Computed values

Task: estimate the DD-PBE0 on HSE06 geometries result for the titanium-phosphorus pair (Ti_Hf–P_Si) in hafnium silicate in No. 141 (charge -3, spin 1, about C1 symmetry, nucleus: Ti with 7 O at 2.10 to 2.44 Å, part of the defect and with the most spin) (remark: not checked against measurements).
Answer: e²qQ/h of ⁴⁷Ti 46.8 MHz

Task: estimate the r2SCAN on HSE06 geometries result for the magnesium-fluorine pair (Mg_Ti–F_O) in rutile titanium dioxide in No. 136 (charge 0, spin 1/2, about C1 symmetry, nucleus: Ti with 5 O at 1.81 to 2.06 Å and 1 F at 2.09 Å, 2.06 Å from the atom with the most spin) (remark: this charge is never the stable one).
Answer: e²qQ/h of ⁴⁷Ti 20.0 MHz and local spin population from Voronoi analysis -0.024 electrons